formula  space group  system  theory  result
hexagonal TaRuGe  P6̄m2  neutral Ru vacancy defect (VRu), 36-atom cell  PBEsol  density of states N(E) averaged over approximately E_F ± 0.4 eV 0.559 states/eV per atom
Th5Pb3  P63/mcm  Y substituting for Th (8-fold site), 1 in 20  r2SCAN+SOC  density of states N(E) averaged over approximately E_F ± 0.4 eV 0.798 states/eV per atom
triclinic W₃AlO₈  P1̄  S substituting for O (SO) (site 2 of 8), 1 in 32  mBEEF  density of states N(E) averaged over approximately E_F ± 0.4 eV 0.296 states/eV per atom
Y3Al2  P4/mbm  neutral Al vacancy, 30-atom cell  HSE06  density of states N(E) averaged over approximately E_F ± 0.4 eV 0.792 states/eV per atom
Hf6PtSn  Pm-3  Cu substituting for Pt, 1 in 4  r²SCAN  density of states N(E) averaged over approximately E_F ± 0.4 eV 0.854 states/eV per atom
Ca2Pd3Au  R-3m  -  r2SCAN+rVV10+SOC  density of states N(E) averaged over approximately E_F ± 0.4 eV 0.416 states/eV per atom
tetragonal WPd₃Cu₂  P4/mmm  -  PBEsol  density of states N(E) averaged over approximately E_F ± 0.4 eV 0.657 states/eV per atom
triclinic Ti₈Nb₂C₇N  P1  close pair  r²SCAN  density of states N(E) averaged over approximately E_F ± 0.4 eV 0.360 states/eV per atom; pairwise interaction energy ΔE_int (positive = repulsive) 0.027 eV
orthorhombic TiNi₂Cu  Pmmn  Zr substituting for Ti (ZrTi), 1 in 8  HSE06  density of states N(E) averaged over approximately E_F ± 0.4 eV 0.375 states/eV per atom
YCu4Ga  Cmmm  -  PBEsol  density of states N(E) averaged over approximately E_F ± 0.4 eV 0.487 states/eV per atom
monoclinic Ca₂CdAuZn₄  Pm  -  SOGGA  density of states N(E) averaged over approximately E_F ± 0.4 eV 0.515 states/eV per atom
tetragonal Fe₃Co₂  I4/mmm  neutral Fe vacancy defect (VFe) (next to 4 Co and 4 Fe), 25-atom cell  PBEsol  density of states N(E) averaged over approximately E_F ± 0.4 eV 0.705 states/eV per atom; degree of spin polarisation around E_F -40.59 %; net spin magnetisation per cell 53.76 μ_B; largest atomic spin magnetic moment 2.723 μ_B